Calculations on Au4SrP2 (space group R-3m) with DFT (PBEsol) yield a ρ_calc of 11.57 g cm⁻³, a mean distance to the closest neighbouring atom of 2.633 angstrom, a lattice parameter a of 4.395 angstrom, a lattice parameter c of 24.12 angstrom and a mean radius of the first coordination shell around the gold site of 2.802 angstrom.
With DFT (PBE), we obtain for Al4Ga3As7 (space group R3m) (R3m order with 29% unlike pairs) a ρ_calc of 4.224 g cm⁻³, a mean distance to the closest neighbouring atom of 2.483 angstrom, a lattice parameter a of 4.059 angstrom and a lattice parameter c of 69.56 angstrom.
Experimentally, unstrained Si3N4 (phase not stated) has a density of 3.19 g/cm³ (theoretical density). With DFT (PBEsol), we obtain for willemite-II silicon nitride (-2% biaxial strain in the (001) plane) a ρ_calc of 3.526 g cm⁻³, a mean distance to the closest neighbouring atom of 1.736 angstrom, a minimum distance from N to its nearest neighbors of 1.735 angstrom, a longest center-to-vertex distance in the N coordination polyhedron of 1.741 angstrom and an εzz (z normal to the (001) plane) of 2.238 %.
With DFT (r2SCAN), we obtain for Zr3Ta3Al2C4 (space group P3m1) a ρ_calc of 8.749 g cm⁻³, a mean distance to the closest neighbouring atom of 2.357 angstrom, a lattice parameter a of 3.225 angstrom, a lattice parameter c of 19.35 angstrom and an average distance from the Zr site to its 3 nearest neighbors of 2.254 angstrom.
With DFT (PBE), we obtain for zinc-blende gallium bismuthide (-2% biaxial strain in the (110) plane) a ρ_calc of 7.062 g cm⁻³, a mean distance to the closest neighbouring atom of 2.763 angstrom, a minimum distance from Bi to its nearest neighbors of 2.763 angstrom, a longest center-to-vertex distance in the Bi coordination polyhedron of 2.782 angstrom and an εzz (z normal to the (110) plane) of 1.541 %.
Calculations on Ta2VRu3Si3 (space group Amm2) with DFT (PBEsol) yield a ρ_calc of 10.51 g cm⁻³, a mean distance to the closest neighbouring atom of 2.471 angstrom, a lattice parameter a of 3.697 angstrom, a b-axis length of 10.79 angstrom, a lattice parameter c of 6.342 angstrom and an average distance from the Ta site to its 11 nearest neighbors of 2.788 angstrom.
With DFT (PBEsol), we obtain for Pb2ZrNbO6 (space group P4/mmm) a ρ_calc of 8.420 g cm⁻³, a mean distance to the closest neighbouring atom of 2.198 angstrom, a lattice parameter a of 4.090 angstrom, a lattice parameter c of 8.188 angstrom and an average distance from the Nb site to its 6 nearest neighbors of 2.028 angstrom.
Calculations on NbCr3O8 (space group Pm) with DFT (PBE) yield a ρ_calc of 4.577 g cm⁻³, a mean distance to the closest neighbouring atom of 1.911 angstrom, a lattice parameter a of 4.816 angstrom, a b-axis length of 2.997 angstrom, a lattice parameter c of 9.477 angstrom and a lattice angle β of the conventional cell of 90.49 °.
Calculations on MgCd2ZnTe4 (space group Cm) with DFT (PBEsol) yield a ρ_calc of 5.277 g cm⁻³, a mean distance to the closest neighbouring atom of 2.720 angstrom, a lattice parameter a of 16.70 angstrom, a b-axis length of 4.497 angstrom, a lattice parameter c of 7.820 angstrom and a lattice angle β of the conventional cell of 117.9 °.
Experiment gives CsGeI3 (Pm-3m) a = 6.05 Å (cubic perovskite, 573 K). With DFT (r2SCAN), we obtain for cubic cesium germanium iodide (remark: doubtful: differences from other cells or methods may come from unequal k-meshes, smearings or other settings) a ρ_calc of 4.596 g cm⁻³, a mean distance to the closest neighbouring atom of 3.227 angstrom and a lattice parameter a of 5.961 angstrom.
Calculations on Sn4C3Ge (space group P3m1) with rev-vdW-DF2 yield a ρ_calc of 6.370 g cm⁻³, a mean distance to the closest neighbouring atom of 2.260 angstrom, a lattice parameter a of 3.712 angstrom, a lattice parameter c of 12.75 angstrom and a mean radius of the first coordination shell around the tin site of 2.240 angstrom.
Calculations on BAlN2 (space group P3m1) with DFT (PBE) yield a ρ_calc of 3.271 g cm⁻³, a mean distance to the closest neighbouring atom of 1.648 angstrom, a lattice parameter a of 2.870 angstrom, a lattice parameter c of 4.682 angstrom and an average distance from the B site to its 4 nearest neighbors of 1.686 angstrom.